Calculated properties

[r2SCAN meta-GGA] BN3Zr4 [Pm-3m], Mg at infinite dilution: enthalpy of solution of Mg substituting for Zr = 1.22 eV, enthalpy of solution of Mg substituting for Zr at the solubility limit = 1.22 eV, Mg_Zr defect relaxation volume ΔV_rel = -1.6 Å³